DFT results

HfPtS2Te2, sheet, +1.5% uniaxial strain along a shortest lattice vector | PET-OMat-S (machine-learned potential) | E_strain 1.558 meV atom⁻¹ | σ_2D (uniaxial, tensile positive) 0.876 N/m
ordered Zr₀.₅Ti₀.₅Cu (space group P4mm), -0.5% biaxial strain in the (001) plane | EAM (force field) | E_strain 0.203 meV atom⁻¹ | average in-plane stress (σ_xx + σ_yy)/2 (tensile > 0) -0.420 GPa
IrPdGeSi (space group Pm), +2.4% biaxial strain in the (100) plane, other dimensions held | DFT-LDA (remark: doubtful) | E_strain 20.30 meV atom⁻¹
ordered Si₀.₅Ge₀.₂₅Sn₀.₂₅ (space group Cm), -1.2% uniaxial strain along [100] | MACE-MPA-0 (machine-learned potential) | E_strain 0.895 meV atom⁻¹ | stress along the uniaxial loading direction (positive for tension) -0.975 GPa
CoPt₂Ni₃Si₆ (space group P4mm), -1% biaxial strain in the (001) plane | SevenNet-l3i5 (machine-learned potential) (remark: doubtful: it relaxed to a cell whose proportions differ from the given one's by over 8%) | E_strain 1.393 meV atom⁻¹ | average in-plane stress (σ_xx + σ_yy)/2 (tensile > 0) -1.813 GPa
Cu2In2S3Se (space group C2), +0.5% uniaxial strain along [010] | r²SCAN | E_strain 0.073 meV atom⁻¹ | stress along the uniaxial loading direction (positive for tension) 0.217 GPa
Ga₄TeSeS₂ (space group Fmm2), -0.5% uniaxial strain along [001] | PET-OMAD-S (machine-learned potential) | E_strain 0.012 meV atom⁻¹ | stress along the uniaxial loading direction (positive for tension) -0.069 GPa
WSSe, sheet, +2% uniaxial strain in its plane, at right angles to a shortest lattice vector | Stillinger-Weber (force field) | E_strain 4.505 meV atom⁻¹ | σ_2D (uniaxial, tensile positive) 2.407 N/m
HfZrTi₂S₈ (space group Cmm2), -1% biaxial strain in the (001) plane | MACE-MPA-0 (machine-learned potential) | E_strain 1.820 meV atom⁻¹ | average in-plane stress (σ_xx + σ_yy)/2 (tensile > 0) -1.383 GPa
ordered Ta₀.₂₅Nb₀.₇₅N (space group Pmm2), +3% biaxial strain in the (001) plane | PET-OMat-S (machine-learned potential) | E_strain 42.19 meV atom⁻¹ | average in-plane stress (σ_xx + σ_yy)/2 (tensile > 0) 19.21 GPa
vanadium dioxide(B), +2.25% shear strain between [010] and [100] | MACE-MPA-0 (machine-learned potential) | E_strain 0.702 meV atom⁻¹ | tangential stress 0.834 GPa
Ba₂TaIrO₆ (space group P4/mmm), +4.5% biaxial strain in the (001) plane, other dimensions held | CHGNet 0.3.0 (machine-learned potential) | E_strain 55.63 meV atom⁻¹ | average in-plane stress (σ_xx + σ_yy)/2 (tensile > 0) 13.03 GPa
ordered Cd₀.₅Zn₀.₅S (space group P6₃mc), +1% biaxial strain in the (10-10) plane | MACE-MPA-0+D3(BJ) (machine-learned potential) | E_strain 1.435 meV atom⁻¹ | average in-plane stress (σ_xx + σ_yy)/2 (tensile > 0) 1.027 GPa
molybdenum disulphide, two-dimensional (2D) nanosheet, +1.6% uniaxial strain in its plane, at right angles to a shortest lattice vector | SevenNet-l3i5 (machine-learned potential) | E_strain 2.104 meV atom⁻¹ | σ_2D (uniaxial, tensile positive) 1.432 N/m
CuAu-I ordered In₀.₅Ga₀.₅As, +1% uniaxial strain along [110] | GGA-PBEsol | E_strain 0.418 meV atom⁻¹ | stress along the uniaxial loading direction (positive for tension) 0.562 GPa
CoNi₃Si₈ (space group Pmmm), +2.4% uniaxial strain along [001] | GGA-PBEsol | E_strain 4.417 meV atom⁻¹ | stress along the uniaxial loading direction (positive for tension) 4.547 GPa
CsBrF (space group I4/mmm), -1.5% biaxial strain in the (001) plane | PET-OMAD-S (machine-learned potential) | E_strain 1.614 meV atom⁻¹ | average in-plane stress (σ_xx + σ_yy)/2 (tensile > 0) -0.583 GPa
Hf₂ZrSe₆ (space group P3̄m1), -0.8% biaxial strain in the (0001) plane | SevenNet-0+D3(BJ) (machine-learned potential) | E_strain 1.171 meV atom⁻¹ | average in-plane stress (σ_xx + σ_yy)/2 (tensile > 0) -0.975 GPa
cobalt monoboride (space group Pnma), +1.6% biaxial strain in the (001) plane, other dimensions held | DFT-LDA | E_strain 8.724 meV atom⁻¹ | average in-plane stress (σ_xx + σ_yy)/2 (tensile > 0) 11.43 GPa
Ti₃VWC₅ (space group R3m), +3% shear strain between [0001] and [1-100] | GFN1-xTB (tight binding) | E_strain 4.314 meV atom⁻¹ | tangential stress 4.911 GPa
LiNbO2S (space group Cc), +2.25% biaxial strain in the (001) plane, other dimensions held | GGA-PBEsol | E_strain 7.897 meV atom⁻¹ | average in-plane stress (σ_xx + σ_yy)/2 (tensile > 0) 4.381 GPa
HfSnGe₄Si₂O₁₆ (space group Cm), -3% biaxial strain in the (100) plane | GGA-PBEsol | E_strain 29.25 meV atom⁻¹ | average in-plane stress (σ_xx + σ_yy)/2 (tensile > 0) -15.72 GPa
RuFe₃C₄ (space group R3), -1.5% biaxial strain in the (11-20) plane | AM05 (remark: doubtful: it includes the strain energy of another functional's geometry) | E_strain 6.697 meV atom⁻¹
trigonal selenium, +0.8% uniaxial strain along [11-20] | optB88-vdW | E_strain 0.096 meV atom⁻¹ | stress along the uniaxial loading direction (positive for tension) 0.123 GPa